DFT results

Within r2SCAN, a Ga atom (bonded to 4 O; 2.76 Å from the defect) at interstitial H (charge -1; as a hydroxyl; nearest metals Zn at 2.3 Å, Zn at 2.7 Å, Zn at 2.7 Å, Ga at 2.8 Å and In at 2.8 Å) in amorphous In-Ga-Zn oxide (In:Ga:Zn = 1:1:4) (remark: such values missed their lab check; a learned potential made the glass; metals trap two of the electrons, and in HSE06 such forms are almost never as stable as charge +1; includes a lasting rearrangement of the glass; the sign means little, as η is near 1) is found to have a quadrupole coupling C_Q of ⁷¹Ga of -5.8 MHz and a field-gradient asymmetry η of 0.97.
a 3-atom Sb cluster on TiN(111), with a full layer of NH in the places of the next N (unreacted with the surface) was studied in RPBE (remark: the same calculation in r2SCAN+rVV10 missed its lab check; a lower flat form between the capping groups may have been missed; another search's cluster is lower in this method; an idealized termination), where its energy of the heaped or upright form less the flat-lying form equals 0.41 eV.
Within RPBE on rescaled r²SCAN geometries, P at a vacancy trap on the Ti sublattice of Ti2N (titanium nitride) (P42/mnm) (P in V_Ti (5 Ti, 1 N nearby), displaced host N, solution energy with vacancy formation, μ_P from P2(g), μ_Ti = elemental Ti) (remark: not checked against measurements) is found to have a solution energy (without zero-point energy) of 2.23 eV and a solution energy (with zero-point energy from r2SCAN) of 2.27 eV.
Within r2SCAN, a Ga atom (bonded to 4 O at 1.79 to 1.93 Å) in amorphous Ga-Zn-O with Ga:Zn = 1:1 (defect-free, melt-quenched sample 4) (remark: such values missed their lab check; a learned potential made the glass) is found to have a quadrupole coupling C_Q of ⁷¹Ga of -25.5 MHz and a field-gradient asymmetry η of 0.07.
Randomly distributed Zn_Al substitutional defects in Al (Fm-3m) (defect-to-lattice-site ratio 5.8:100) was studied in PBEsol, where its density equals 3.01 g/cm³ and its volume change from the perfect crystal with as many sites (uncertain by 0.5 points or more) equals -0.7 %.
Cl segregant at the O-terminated Cu(111)/α-Al2O3(0001) coincidence interface (solute on an Cu site 2.2 Å from the interface, one per 0.72 nm², 13:4 cell match, 13.9° rotation, Al2O3 strain -4.2% and -4.2%) was studied in r2SCAN (remark: not checked against measurements; an idealized interface, with no sites tried inside the Al2O3; the host has moments that may be an artifact), where its segregation energy from a substitutional site in bulk Cu (negative if bound) equals -0.45 eV.
An In atom (bonded to 6 O at 2.09 to 2.55 Å) in amorphous In-Zn-O with In:Zn = 2:1 (defect-free, melt-quenched sample 6) was studied in r2SCAN (remark: such values missed their lab check, which had only other elements; a learned potential made the glass; the sign means little, as η is near 1), where its quadrupole coupling C_Q of ¹¹⁵In equals -245 MHz and its field-gradient asymmetry η equals 0.95.
Within transition-state theory with Eckart tunneling on ωB97M-V//ωB97X-D3(BJ), the protonolysis reaction ZrF4(g) + HBr(g) → ZrBrF3(g) + HF(g) (remark: this method missed its lab check on rates) is found to have a log10 of the reaction probability per collision (100 °C, high-pressure limit) of -6.1, a log10 of the reaction probability per collision (200 °C, high-pressure limit) of -5.5, a log10 of the reaction probability per collision (300 °C, high-pressure limit) of -5.1 and a log10 of the reaction probability per collision (400 °C, high-pressure limit) of -4.8.